Computed values

With DD-RSH-CAM, we obtain for a boron dopant on a sulfur site (BS) in CdI2-type HfS₂ a minimum B–Hf interatomic distance in charge state -2 of 2.23 Å, an off-center displacement of B (charge state -2) of 0.25 Å, a minimum B–Hf interatomic distance in charge state -3 of 2.21 Å and an off-center displacement of B (charge state -3) of 0.24 Å.